When Te substituting for Al (Te_Al) in nickel(II) aluminate (space group I4₁/amd, no. 141) (1 in 8) is calculated with PBEsol, the density of states within about 0.4 eV of the Fermi level is 0.378 states/eV per atom, the spin polarisation near the Fermi level is -99.18 %, the net spin moment of the cell is 7 μB and the largest spin moment on one atom is 1.458 μB.
We ran HSE06 on a (110) slab of Ni₅Co (space group P4/mmm, no. 123) (5.2 Å film) (remark: doubtful: the run may have ended in a false, metastable or unconverged electronic or spin state) and found that its density of states within about 0.2 eV of the Fermi level is 0.208 states/eV per atom, its spin polarisation near the Fermi level is 15.38 % and its largest spin moment on one atom is 2.346 μB.
When a neutral Hf-site vacancy (V_Hf) in a sheet of HfSeHBr (36-atom cell, from the pure elements) is calculated with PET-OMat-S (machine-learned potential), the formation energy is 6.80 eV.
We ran r2SCAN+SOC on a (112̄0) slab of Pt₂PdSb₂ (space group R3̄m, no. 166) (8.0 Å film) and found that its work function is 4.76 eV.
We ran HSE06 on Zn substituting for Cu (Zn_Cu) in SnIn₂CuAu₂ (space group P4̄m2, no. 115) (1 in 4) and found that its substitution energy is -0.64 eV.
When In₂PSb (space group I4̄2d, no. 122) is calculated with mBJ, the calculated band gap is 0.76 eV.
We ran r²SCAN on a (100) slab of NiPt₂Co (space group I4/mmm, no. 139) (7.5 Å film) and found that its density of states within about 0.2 eV of the Fermi level is 0.934 states/eV per atom, its spin polarisation near the Fermi level is -58.15 % and its largest spin moment on one atom is 2.297 μB.
When a (100) slab of IrV₅ (space group Cmmm, no. 65) (8.5 Å film) is calculated with r²SCAN, the density of states within about 0.2 eV of the Fermi level is 0.915 states/eV per atom.
When W₅Ta₄ (space group I4/mmm, no. 139) is calculated with optB88-vdW, the calculated band gap is 0.00 eV.
When a neutral Ag antisite on the Au site (Ag_Au) in Ag₂Au (space group I4/mmm, no. 139) (27-atom cell) is calculated with r²SCAN, the density of states within about 0.4 eV of the Fermi level is 0.270 states/eV per atom.
When a slab cut parallel to the (100) plane of AlScGe (about 8 Å thick (on the ordered crystal's own axes), with Tl for the outermost Al) is calculated with WC, the work function is 3.19 eV.
When a slab cut parallel to the (110) plane of Al₂NiTa (about 8 Å thick (on the ordered crystal's own axes), with Ga for the outermost Al) is calculated with HSE06, the density of states within about 0.2 eV of the Fermi level is 0.394 states/eV per atom.
We ran HSE06 on a (112̄0) slab of MnSrF₆ (space group R3̄m, no. 166) (7.1 Å film) and found that its mean distance to the nearest neighbour is 1.894 Å, its distance between the film's outermost nuclei is 6.181 Å and its shortest distance between two atoms is 1.764 Å.
When a two-dimensional crystal of Pb₄S₂TeSe is calculated with LDA (remark: doubtful: it includes the strain energy of another functional's geometry), the energy of mixing from Pb2SSe and Pb2STe as such sheets is 1.555 meV/atom.
When Co₆WNb (space group Pmm2, no. 25) is calculated with HSE06, the calculated band gap is 0.00 eV.
When HgBe₂CdTe₄ (space group I4̄2m, no. 121) is calculated with PBEsol, the formation energy is -0.25 eV per atom.
We ran PBEsol on a neutral Nb-site vacancy (V_Nb) in AlNb₂ (space group I4/mcm, no. 140) (24-atom cell) and found that its density of states within about 0.4 eV of the Fermi level is 0.775 states/eV per atom.
We ran r²SCAN on a (112̄0) slab of Al₂VTi₃N₂ (space group P3m1, no. 156) (7.3 Å film) and found that its mean distance to the nearest neighbour is 2.161 Å, its distance between the film's outermost nuclei is 5.937 Å and its shortest distance between two atoms is 1.880 Å.
When Cu₅CoTi₆ (space group Cmm2, no. 35) is calculated with r²SCAN, the formation energy is -0.13 eV per atom.
We ran r²SCAN on WTaC₂ (space group P6̄m2, no. 187) and found that its volume is 10.9 Å³ per atom.
We ran r²SCAN on a (101) slab of CaBaAsF (space group P4/nmm, no. 129) (8.4 Å film) (remark: doubtful: the cells may differ in a second way, such as a distortion that only some of them made, so their differences needn't come from the stated change) and found that its electron affinity is 1.76 eV.
We ran PBEsol+D3(BJ) on SrCaAg (space group I4mm) and found that its density of states within about 0.2 eV of the Fermi level is 0.886 states/eV per atom and its mean Fermi velocity is 4.121 10⁵ m/s.
When As substituting for P (As_P) in V₂BaP₂ (space group I4/mmm, no. 139) (1 in 10) is calculated with r2SCAN+SOC, the substitution energy is 0.42 eV.
When Mo₃NbTa₂ (space group P4/mmm, no. 123) is calculated with PBEsol, the formation energy is -0.17 eV per atom.